Within HSE06 ΔSCF on HSE06+D3(BJ) geometries, an O atom (bonded to 4 Hf at 2.05 to 2.76 Å; 4.0 Å from the defect's centre; 3.9 Å into the amorphous HfO2 from the other interface) at interstitial H (charge -1; 6.6 Å into the amorphous HfO2 from the interface) in a stack of monolayer WSe2 capped with amorphous HfO2 (remark: atoms' shifts narrowly missed their lab check; one small model of the interface; includes a wider rearrangement of the stack) is found to have a core-level O 1s binding-energy shift (relative to the same atom without the defect) of -0.08 eV.
An O atom (in C4H10AlO; bonded to C and Al, and to Ir of the surface) of the adsorbed product of the step AlMe2(OiPr) → AlMe(OiPr)* + Me* on clean Ir(111) (0.98 nm⁻² coverage) was studied in RPBE ΔSCF on r²SCAN+rVV10 geometries (remark: not checked against measurements; the product may have lower forms), where its core-level O 1s binding-energy shift (relative to O bonded to C and Al in gaseous AlMe2(OiPr), after adding the adsorbate-free surface's work function) equals -0.38 eV.